Simulation summary

Crystal, Space group, Functional, Result
Cr6Ni16Si7, Fm-3m, DFT (r2SCAN), elastic tensor component C11 313 GPa; elastic tensor component C12 124 GPa; elastic tensor component C44 104 GPa
Co₂As₂O₇ (cobalt pyroarsenate), Cm, r2SCAN+U, elastic tensor component C46 -13.0 GPa